Simulation summary

NdCr19O48 (P1) was studied in r2SCAN+U, where its formation energy equals -1.90 eV per atom.